1. rhombohedral ordered AlAs0.5Sb0.5(11-20) slab [R3m, No. 160], 8.5 Å film: PET-OMAD-S (machine-learned potential) surface energy 0.62 J/m²
2. hexagonal CoMn(11-20) slab [P-6m2, No. 187], 6.1 Å film: PET-OMat-S (machine-learned potential) surface energy 2.76 J/m²
3. GeSiN2O [Cc], (010) surface, 5.6 Å film: SevenNet-l3i5 (machine-learned potential) surface energy 1.84 J/m²
4. orthorhombic Y2O3 (yttrium oxide) [Pccn, No. 56], (010)-oriented surface, 12.1 Å film: PBEsol surface energy 0.64 J/m² [measured: Y2O3 (cubic, Ia-3): mean surface energy = 1.66 J/m² (surface enthalpy)]
5. hexagonal Co3Si2(11-20) slab [P-6m2, No. 187], 7.5 Å film: LDA (remark: doubtful: it includes the strain energy of another functional's geometry) surface energy 2.29 J/m²
6. tetragonal Pt2CeSi2(100) slab [P4/nmm, No. 129], 6.3 Å film: PBEsol surface energy 1.64 J/m²
7. trigonal Si2CGe(11-20) slab [P3m1, No. 156], 6.9 Å film: PBE surface energy 0.27 J/m²
8. trigonal CuScS2(11-20) slab [P3m1, No. 156], 7.4 Å film: MACE-MPA-0 (machine-learned potential) surface energy 0.58 J/m²
9. orthorhombic IrGe(010) slab [Pnma, No. 62], 7.1 Å film: MACE-MPA-0 (machine-learned potential) surface energy 1.43 J/m²
10. trigonal ordered W0.5Mo0.5N(11-20) slab [P3m1, No. 156], 8.7 Å film: PBEsol surface energy 1.53 J/m²
11. TiVO4 [Pmn21], (010) surface, 3.7 Å film: r2SCAN (remark: doubtful: it includes the strain energy of another functional's geometry) surface energy 0.61 J/m²
12. cubic SrTe2(001) slab [Pa-3, No. 205], 4.0 Å film: PET-MAD-S 1.6 (machine-learned potential) surface energy 0.30 J/m²
13. rhombohedral ordered In0.5Ga0.5As(11-20) slab [R3m, No. 160], 10.6 Å film: r2SCAN (remark: doubtful: it includes the strain energy of another functional's geometry) surface energy 0.57 J/m²
14. tetragonal HfSiO4 (hafnium silicate) [P-421m, No. 113], (100)-oriented surface, 9.0 Å film: PBE (remark: doubtful: it includes the strain energy of another functional's geometry) surface energy 0.46 J/m²
15. alumotantite (aluminum tantalate), (010)-oriented surface, 11.3 Å film: PET-MAD-S 1.6 (machine-learned potential) surface energy 1.40 J/m²
16. alpha-quartz SiO2 [P3221], (0001) surface, 10.9 Å film: PBEsol+D3 (remark: doubtful: it includes the strain energy of another functional's geometry) surface energy 2.41 J/m² [measured: SiO2 (quartz, P3121): mean surface energy = 0.78 J/m² (powder)]
17. trigonal Sn2CuAu(10-10) slab [P-3m1, No. 164], 14.7 Å film: PET-OMat-S (machine-learned potential) surface energy 0.60 J/m²
18. orthorhombic NbHf2N3(001) slab [Immm, No. 71], 9.5 Å film: PBEsol surface energy 2.92 J/m²
19. marcasite iron disulfide(001) slab, 8.5 Å film: LDA (remark: doubtful: it includes the strain energy of another functional's geometry) surface energy 1.86 J/m²
20. NdY [R-3m], (11-20) surface, 3.6 Å film: PBE (remark: not the ground state) surface energy 0.96 J/m²
21. B20 SnRh(001) slab, 10.3 Å film: PET-OMat-S (machine-learned potential) surface energy 0.94 J/m²
22. cubic TiS2 [Fd-3m], (001) surface, 9.8 Å film: PBE surface energy 0.35 J/m²
23. rhombohedral ordered AlP0.5As0.5(11-20) slab [R3m, No. 160], 13.8 Å film: PBEsol surface energy 0.89 J/m²
24. monoclinic ZnSnO3 (zinc metastannate) [C2/m, No. 12], (100)-oriented surface, 12.6 Å film: PBE surface energy 0.59 J/m²
25. rhombohedral TaHfC2(11-20) slab [R-3m, No. 166], 4.8 Å film: r2SCAN surface energy 3.86 J/m²
26. rutile titanium dioxide(110) slab [P42/mnm, No. 136], 9.7 Å film: Buckingham (force field) surface energy 1.80 J/m² [measured: TiO2 (rutile, P42/mnm): mean surface energy = 2.2 J/m² (calorimetry)]
27. trigonal Te [P3121], (10-11) surface, 5.3 Å film: PBE+D3(BJ) (remark: doubtful: it includes the strain energy of another functional's geometry) surface energy 0.83 J/m²
28. tetragonal Tl2Au(101) slab [I4/mcm, No. 140], 11.1 Å film: SevenNet-0 (machine-learned potential) surface energy 0.20 J/m²
29. monoclinic ordered Ga0.5Al0.5BN2(010) slab [Cm, No. 8], 5.7 Å film: PBE (remark: doubtful: it includes the strain energy of another functional's geometry) surface energy 1.07 J/m²
30. rhombohedral TiSiC2(11-20) slab [R3m, No. 160], 9.5 Å film: PET-MAD-S 1.6+D3(BJ) (machine-learned potential) surface energy 2.34 J/m²
31. rhombohedral ordered HgSe0.4Te0.6(11-20) slab [R3m, No. 160], 9.2 Å film: PBEsol+D3(BJ) (remark: doubtful: it includes the strain energy of another functional's geometry) surface energy 0.36 J/m²
32. tetragonal PdCoGeSi(110) slab [P4mm, No. 99], 4.6 Å film: PBE surface energy 0.89 J/m²